Simulation summary

amorphous In-Ga-Zn oxide (In:Ga:Zn = 1:1:2), O atom (bonded to 1 In, 1 Ga and 2 Zn; 3.73 Å from the defect) at an O vacancy holding two H (charge 0; as two H on metals; the missing O was bonded to 1 In and 3 Zn; nearest metals Zn at 1.8 Å, In at 2.1 Å, Zn at 2.1 Å, Zn at 2.6 Å and Zn at 3.5 Å) | LAK on r2SCAN geometries (remark: such values missed their lab check; a learned potential made the glass) | ¹⁷O quadrupole coupling constant (C_Q) 3.11 MHz
the gas-phase dissociative ionization e⁻ + BCl2(NSi2H6) → BCl2 + NSi2H6⁺ (rearranged) + 2 e⁻ | r2SCAN-D4//ωB97X-D3(BJ) (remark: not checked against measurements) | 0 K thermochemical limit for the reaction 11.43 eV